Simulation summary

PBEsol run on L10 PtPd in No. 123, -1.5% biaxial strain in (001), no Poisson relaxation (remark: without LO-TO splitting) finished: ω_max(Γ) = 231 cm⁻¹
PBE run on YGa2N3 in No. 71 (remark: without LO-TO splitting) finished: ω_max(Γ) = 574 cm⁻¹